Simulation summary

At the r2SCAN level, GeSiTa [P4/nmm] (on the lattice of WGeSi) shows a bulk resistivity × MFP, c direction of 15.99 10⁻¹⁶ Ω m².

At the PBEsol level, AgCu2Sn [P-6m2] shows a bulk resistivity × MFP, c direction of 8.013 10⁻¹⁶ Ω m².

At the r2SCAN level, Be [P6$_3$/mmc] (-2.4% uniaxial strain along [0001]) shows a bulk resistivity × MFP, c direction of 22.01 10⁻¹⁶ Ω m² and a uniaxial tensile stress (negative in compression) of -9.726 GPa.

At the r2SCAN level, Ti2NbCN2 [I4mm] (on the lattice of Zr2NbCN2) shows a bulk resistivity × MFP, c direction of 31.95 10⁻¹⁶ Ω m².

At the PBEsol level, CN$_2$Ti$_2$V [I4mm] (on the lattice of Ti2HfCN2) shows a bulk resistivity × MFP, c direction of 26.14 10⁻¹⁶ Ω m².

According to r2SCAN, CoTa$_2$ [I4/mcm] has a bulk resistivity × MFP, c direction of 12.65 10⁻¹⁶ Ω m².